{"compound": "BiPdTe", "space_group": "P2₁3", "system": "neutral H interstitial defect, 24-atom host supercell", "method": "r2SCAN", "density of electronic states g(E) within roughly 0.4 eV on either side of the Fermi level [states/eV per atom]": 0.399}
{"compound": "KLaS2", "space_group": "R-3m", "system": "(11-20) surface, 8.5 Å film", "method": "r2SCAN", "E_vac − E_CBM [eV]": 1.7}